{"formula": "Ti4NbNi", "sg": "P4/mmm", "xc": "DFT (r2SCAN)", "AFM ordering temperature (TN) [K]": 35, "mean-field transition temperature TMF [K]": 41, "Weiss temperature [K]": -34, "magnon bandwidth [meV]": 75}
{"formula": "TaVSe3", "sg": "C2/m, No. 12", "xc": "DFT (r2SCAN)", "AFM ordering temperature (TN) [K]": 92}
{"formula": "Ba2SnRuO6", "sg": "Fm-3m, No. 225", "xc": "DFT (r2SCAN)", "AFM ordering temperature (TN) [K]": 22, "Weiss temperature [K]": -54}
{"formula": "Sr3CoRu2O9", "sg": "P-3m1, No. 164", "xc": "DFT (r2SCAN)", "AFM ordering temperature (TN) [K]": 322, "mean-field transition temperature TMF [K]": 485, "Weiss temperature [K]": 180, "magnon bandwidth [meV]": 163, "maximum magnon velocity [km s⁻¹]": 15}
{"formula": "V3Al", "sg": "P4/mmm", "xc": "DFT (r2SCAN)", "remark": "The state that began with all its spins parallel has lost its moments, and lies 95 meV per spin above this order in r2SCAN, which is far less than parallel spins do in the model. So its spins don't follow the model, and none of these values can be relied on", "AFM ordering temperature (TN) [K]": 1610, "mean-field transition temperature TMF [K]": 1990, "Weiss temperature [K]": -451, "magnon bandwidth [meV]": 1090, "maximum magnon velocity [km s⁻¹]": 230, "minimum magnon velocity v_min [km s⁻¹]": 190}
{"formula": "Co3PtAl4", "sg": "P4/mmm, No. 123", "xc": "DFT (r2SCAN)", "remark": "The state that began with all its spins parallel has moments of quite other sizes and reversed spins on Co2, and lies 53 meV per spin above this order in r2SCAN, which is far more than spins in those directions do in the model. So its spins don't follow the model, and none of these values can be relied on", "AFM ordering temperature (TN) [K]": 235, "mean-field transition temperature TMF [K]": 333, "Weiss temperature [K]": 77, "magnon bandwidth [meV]": 452, "maximum magnon velocity [km s⁻¹]": 95, "minimum magnon velocity v_min [km s⁻¹]": 48}
{"formula": "YZr2Co2", "sg": "I4/mmm, No. 139", "xc": "DFT (r2SCAN)", "remark": "The state that began with all its spins parallel has lost its moments, and lies 2.8 meV per spin above this order in r2SCAN, which is far less than parallel spins do in the model. So its spins don't follow the model, and none of these values can be relied on", "AFM ordering temperature (TN) [K]": 98, "mean-field transition temperature TMF [K]": 140, "Weiss temperature [K]": -92, "maximum magnon velocity [km s⁻¹]": 43}